First-principles data

Q: What does PBE give for ScGaF6 (R-3) (remark: doubtful)?
A: The lattice constant c is 13.72 Å and the mean distance from Ga to its 6 nearest neighbours is 1.934 Å.

Q: What does PBEsol give for Ce replacing Ge (site 5 of 5) in SiGe₅N₈ (Pm, #6) (sublattice concentration 1/10) (remark: doubtful)?
A: The lattice constant c is 7.978 Å.